DFT results

crystal & symmetry & theory & result \\
\hline
TaO (tantalum(II) oxide) & No. 221 & r²SCAN & states at the Fermi level 0.27 per eV per atom \\
L21 Fe$_2$TiSi & - & r²SCAN shifted to the HSE06 gap & refractive index at long wavelengths 4.25; electronic permittivity 18.0; refractive index at 589 nm 5.20; onset of direct absorption at 1 per μm 2.10 eV; calculated onset above band gap 0.18 eV; onset of direct absorption at 10 per μm 2.43 eV \\
Sr$_2$AuGeSi$_2$ & No. 69 & r²SCAN & mean Bader charge (Sr) 1.41 e; mean Bader charge (Au) -1.26 e; mean Bader charge (Ge) -0.81 e; mean Bader charge (Si) -0.37 e \\
NaAcF$_4$ & No. 123 & r²SCAN & field gradient Vzz (Na) 0.26 ×10²¹ V/m²; field gradient's asymmetry (Na) 0.00; quadrupole coupling size (Na) 0.643 MHz; highest NQR line (Na) 0.321 MHz; field gradient Vzz (Ac) 5.94 ×10²¹ V/m²; field gradient's asymmetry (Ac) 0.00 \\